Calculated properties

InAl3As4 (space group P-43m), interstitial O, an ordered alloy, with the pure elements as reservoirs; r²SCAN with HSE06 band edges (remark: a lower state may be missing; not checked against measurements); formation energy for EF in the middle of the band gap: -1.86 eV; most stable charge state with the Fermi level at midgap: -2 e
NiSi2 (space group Fm-3m), Mo migration by the interstitial mechanism; r²SCAN (remark: not checked against measurements; a lower path may be missing); 3D migration barrier: 5.46 eV; transition-state solution energy of Mo, highest saddle, vs. elemental bulk Mo: 5.78 eV
hydroxylated α-cristobalite SiO2(101) (single silanols, 4.9 OH/nm²), O atom (in C4H9O2Sb; bonded to C and Sb; accepting an H bond from O; one of 2 alike) of the adsorbed product of the step O-Sb(OEt)2* + H → O-Sb(OEt)(OCHMe)* + H2 (earlier: Sb(OEt)3 binds at O-H and loses OEt as EtOH), 0.61 nm⁻² coverage; r²SCAN ΔSCF on r²SCAN+rVV10 geometries (remark: not checked against measurements; the product may have lower forms); initial-state part of the O 1s shift (relative to O bonded to C and Sb in gaseous Sb(OEt)3): 0.91 eV
amorphous InGaZnO4, O atom (bonded to 2 Ga and 1 Zn; 3.71 Å from the defect) at an O vacancy holding one H (charge -1; as H on metal; the missing O was bonded to 2 Ga and 1 Zn; nearest metals Ga at 1.5 Å, Ga at 1.5 Å, Zn at 2.0 Å, Zn at 3.8 Å and In at 3.8 Å); r²SCAN (remark: such values missed their lab check; a learned potential made the glass; metals trap two of the electrons, and in HSE06 such forms are almost never as stable as charge +1); ¹⁷O quadrupole coupling constant (C_Q): 4.83 MHz; EFG asymmetry parameter η: 0.38
I-adsorbed Si(111) (θ = 5.2 I/nm², clean starting surface: 2×2 with adatoms and rest atoms), reaction HI(g) → I(surface) + 1/2 H2(g), 1.53 nm² surface cell; r²SCAN+rVV10 (remark: this method missed its lab check on metals; a rebuilt layer, which a real surface needn't reach); mean differential reaction energy over the range from zero to this coverage: -1.91 eV
β-Si3N4(0001) surface with 6.0 NH2 and 6.0 NH groups per nm², Cl atom (in Cl3H5HfN3Ti; bonded to Ti; one of 2 alike) of the adsorbed product of the step Hf-N-H* + TiCl4 → Hf-N-TiCl3* + HCl (earlier: HfCl4 binds at N-H and loses Cl as HCl, then NH3 replaces the grafted group's Cl with NH2, releasing HCl (three times)), 0.67 nm⁻² coverage; r²SCAN ΔSCF on r²SCAN+rVV10 geometries (remark: not checked against measurements; the product may have lower forms); Cl 2p3/2 core-electron binding energy shift (ΔCEBE) relative to Cl bound to Ti in an isolated TiCl4 molecule: -4.29 eV; initial-state contribution to the Cl 2p3/2 core-level shift relative to Cl bonded to Ti in gas-phase TiCl4: -3.32 eV; core-hole screening part of the Cl 2p3/2 CLS relative to Cl bonded to Ti in an isolated TiCl4 molecule: -0.97 eV
(111) surface of germanium with every outermost atom terminated by a single hydrogen atom, etch step (*Ge)3GeH + F(g) → (*Ge)3Ge• + HF(g) (F• taking H), 1.25 nm² surface cell; rev-vdW-DF2//r²SCAN+rVV10 (remark: r2SCAN+rVV10 missed its lab check on barriers; a lower path may exist; a state is metallic, and so sensitive to the k-mesh; no saddle was found; semilocal DFT tends to lower or remove radicals' barriers); max(E_later − E_earlier) over all pairs of states on the reaction pathway, desorption included: 0.32 eV
6L WSe2 with AbA-BcB-CaC-AbA-CaC-AbA stacking, stacking listed bottom to top, anions in uppercase; rev-vdW-DF2 with spin-orbit coupling (remark: not checked against measurements); layer 6 character of the valence-band maximum (bottom layer = 1): 6 %; conduction band edge at a fraction 0.56 of the path from Γ to K with respect to the vacuum level above the slab: -4.200 eV; layer 1 contribution to the CBM (layers counted from the bottom): 24 %; layer 2 contribution to the CBM (layers counted from the bottom): 35 %; layer 3 contribution to the CBM (layers counted from the bottom): 23 %; layer 4 contribution to the CBM (layers counted from the bottom): 10 %
interstitial H near the interface of nitrided SiO2 on Si(110), 0.5 Å into the amorphous SiO2 from interface 1, bonded to 1 N at charge +1, bonded to 1 Si at charge -1, Fermi level at the VBM of Si, against H2 molecules; r²SCAN (remark: one site in one model; the H stays a proton, with its electrons on the stack's own atoms; not checked against measurements); E^f (q = 0): 1.19 eV
4H-SiC (space group P63mc), Si on C's site next to interstitial F, in its lowest form at each charge; HSE (remark: its two charges lie on unlike sites or axes; not checked against measurements); (1+/1-) CTL above the VBM: 1.56 eV; pressure coefficient of the (+1/-1) charge transition level with respect to the valence band edge: 4 meV/GPa; pressure derivative of the (+1/-1) level depth below the conduction-band minimum: -2 meV/GPa
ordered Hf0.5Zr0.5O2 (space group Pc, No. 7), silver atom occupying a hafnium lattice site, polar orthorhombic phase, Hf and Zr in alternate (001) planes, charge 0, spin 1/2, about C1 symmetry, nucleus: O with 1 Ag at 2.06 Å, 2 Zr at 2.15 to 2.31 Å and 1 Hf at 2.19 Å, 2.64 Å from the atom with the most spin; r²SCAN on HSE06 geometries (remark: in a test radical the isotropic part was over 25% off the all-electron value); a_iso(¹⁷O): -5.50 MHz; axial component of the ¹⁷O hyperfine tensor, (A∥ − A_iso)/2: -3.11 MHz
sublimation Bi2(Et)4(s) → Bi2(Et)4(g), P21/c molecular crystal with 2 formula units in the primitive unit cell; rev-vdW-DF2 (remark: this method missed its lab check on differences between like compounds; this functional's sublimation energies depend on the pseudopotentials); energy of sublimation in the static-lattice approximation: 99.9 kJ/mol; Δ_subH at 298 K: 96.2 kJ/mol; static sublimation energy without molecular relaxation: 103.7 kJ/mol; intramolecular energy change on going from the crystal conformation to the relaxed gas-phase conformation: -3.9 kJ/mol
Ru(acac)3 adsorbed on Ru(0001) precovered with 5.0 CH3 per nm², 1.59 nm² cell, acac: acetylacetonate; rev-vdW-DF2; minimum bond length from adsorbed-species hydrogen to surface ruthenium: 2.01 Å; minimum bond length from adsorbed-species oxygen to surface ruthenium: 2.09 Å; minimum bond length from adsorbed-species carbon to surface ruthenium: 2.19 Å; longest C-C bond length in the adsorbate: 1.52 Å; longest Ru-O bond length in the adsorbate: 2.08 Å; longest C-O bond length in the adsorbate: 1.42 Å
amorphous In-Ga oxide (In:Ga = 1:2), Ga atom (bonded to 6 O; 3.71 Å from the defect) at an O vacancy (charge +2; the missing O was bonded to 1 In and 2 Ga; nearest metals Ga at 1.7 Å, Ga at 2.0 Å, In at 2.5 Å, Ga at 3.0 Å and Ga at 3.0 Å); r²SCAN (remark: such values missed their lab check; a learned potential made the glass); ⁷¹Ga C_Q: -11.9 MHz; EFG asymmetry parameter η: 0.62
monoclinic HfO2 (space group P21/c), F on O's site next to Y on Hf's site, charge +1, spin 1/2, on the O site with 3 Hf at a mean 2.08 Å, about C1 symmetry, nucleus: Y with 6 O at 2.15 to 2.40 Å and 1 F at 2.23 Å, part of the defect, 2.4 Å from the atom with the most spin; HSE (remark: the isotropic part lacks core polarization); smallest-magnitude principal value of the ⁸⁹Y hyperfine tensor: -1.08 MHz; ⁸⁹Y principal hyperfine coupling constant (intermediate in magnitude): 2.07 MHz; largest-magnitude principal value of the ⁸⁹Y hyperfine tensor: 2.16 MHz
AlN(0001) with 0.75 F per top-layer Al atom, surface Al atom (bonded to F and 3 N; 1.7 Å below the adsorbate-free surface's top heavy atom; one of 3 alike) beside intact adsorbed SiMe3Cl, 1.00 nm⁻² coverage; r²SCAN ΔSCF on r²SCAN+rVV10 geometries (remark: its lab check passed, but had no case like this; the slab has an unscreened polarization field; at best metastable, as a reacted form is lower; a bond of the surface opens); ΔBE_final(Al 2p3/2) vs. substrate peak: 0.38 eV